Simulation summary

r2SCAN+U run on Mg2MnTa2O8 (space group C2/c) finished: incompressibility = 146 GPa
r2SCAN+U run on olivine AsLiMnO4 finished: V/N = 11.6 A^3/atom
r2SCAN+rVV10 run on Hf15O32Si (101) surface (space group No. 1) finished: surface energy σ = 1.48 J/m2
r2SCAN+U run on CrCsF6Mn (space group No. 74) finished: shear modulus = 26 GPa, tensile modulus = 67 GPa
r2SCAN+rVV10 run on orthoferrite FeO3Sm finished: calculated density = 7.32 g/cm3, decomposition energy (negative if stable) = -30 meV per atom; vs observed: density 7.26 g/cm³ (orthorhombic)
r²SCAN run on Fe3LiNi12 (space group No. 123) finished: shear modulus = 97 GPa, tensile modulus = 249 GPa
r²SCAN run on Ni2RuSc6 (space group No. 140) finished: calculated density = 4.69 g/cm3, decomposition energy (negative if stable) = 39 meV per atom, cohesive energy = 4.77 eV per atom, density of states at the Fermi level = 0.89 per eV per atom
r²SCAN run on PdZnZr6 (space group No. 139) finished: V/N = 20.9 A^3/atom